First-principles data

ωB97M-V//ωB97X-D3(BJ) run on vapor-phase conversion of RhCl3 to Rh(CH3N(CH3)NH)Cl2 by protonolysis with (CH3)2NNH2 (byproduct HCl) finished: Eckart tunnelling correction κ for the highest-energy TS at 100 °C = 1, Eckart tunnelling correction κ for the highest-energy TS at 200 °C = 1, Eckart tunnelling correction κ for the highest-energy TS at 300 °C = 1, Eckart tunnelling correction κ for the highest-energy TS at 400 °C = 1
ωB97M-V//ωB97X-D3(BJ) run on the gas-phase protolysis Ga(CH3O)2(CH3) + CH3OH → Ga(CH3O)3 + CH4 finished: Eckart tunnelling correction κ for the highest-energy TS at 100 °C = 4.9, Eckart tunnelling correction κ for the highest-energy TS at 200 °C = 2.5, Eckart tunnelling correction κ for the highest-energy TS at 300 °C = 1.8, Eckart tunnelling correction κ for the highest-energy TS at 400 °C = 1.5
ωB97M-V//ωB97X-D3(BJ) run on gas-phase conversion of GeCl(OCH3)3 to Ge(OCH3)4 via protonolysis by CH3OH with release of HCl finished: Eckart tunnelling correction κ for the highest-energy TS at 100 °C = 1, Eckart tunnelling correction κ for the highest-energy TS at 200 °C = 1, Eckart tunnelling correction κ for the highest-energy TS at 300 °C = 1, Eckart tunnelling correction κ for the highest-energy TS at 400 °C = 1
ωB97M-V//ωB97X-D3(BJ) run on gas-phase conversion of SiHBr3 to SiH2Br2 via protonolysis by H2 with release of HBr finished: Eckart tunnelling correction κ for the highest-energy TS at 100 °C = 1.6, Eckart tunnelling correction κ for the highest-energy TS at 200 °C = 1.3, Eckart tunnelling correction κ for the highest-energy TS at 300 °C = 1.2, Eckart tunnelling correction κ for the highest-energy TS at 400 °C = 1.1
ωB97M-V//ωB97X-D3(BJ) run on gas-phase conversion of GeCl2I2 to GeClI3 via protonolysis by HI with release of HCl finished: Eckart tunnelling correction κ for the highest-energy TS at 100 °C = 1.1, Eckart tunnelling correction κ for the highest-energy TS at 200 °C = 1.1, Eckart tunnelling correction κ for the highest-energy TS at 300 °C = 1.1, Eckart tunnelling correction κ for the highest-energy TS at 400 °C = 1
ωB97M-V//ωB97X-D3(BJ) run on gas-phase conversion of ReF6 to ReClF5 via protonolysis by HCl with release of HF finished: Eckart tunnelling correction κ for the highest-energy TS at 100 °C = 1.3, Eckart tunnelling correction κ for the highest-energy TS at 200 °C = 1.2, Eckart tunnelling correction κ for the highest-energy TS at 300 °C = 1.1, Eckart tunnelling correction κ for the highest-energy TS at 400 °C = 1.1
ωB97M-V//ωB97X-D3(BJ) run on the gas-phase ligand exchange SiH2F2 + SiH4 → SiH3F + SiH3F finished: Eckart tunnelling correction κ for the highest-energy TS at 100 °C = 1, Eckart tunnelling correction κ for the highest-energy TS at 200 °C = 1, Eckart tunnelling correction κ for the highest-energy TS at 300 °C = 1, Eckart tunnelling correction κ for the highest-energy TS at 400 °C = 1
ωB97M-V//ωB97X-D3(BJ) run on gas-phase reaction Mo(cyclo[CH2CHCHCHCHCHCH])(CO)2 + Si(NH2)(OSiH3)3 → MoH(NHSi(OSiH3)3)(cyclo[CH2CHCHCHCHCHCH])(CO)2, second reactant: a molecular model of an amino group on oxide; surface modeled: silicon oxynitride finished: Eckart tunnelling correction κ for the highest-energy TS at 100 °C = 1.8, Eckart tunnelling correction κ for the highest-energy TS at 200 °C = 1.4, Eckart tunnelling correction κ for the highest-energy TS at 300 °C = 1.3, Eckart tunnelling correction κ for the highest-energy TS at 400 °C = 1.2